We ran PBEsol with Hubbard-I f levels on CeCuAs2 (P4/nmm) and found that its calculated gap in the Hubbard-I limit, where it is zero or a 4f level sets it is 0.0 eV.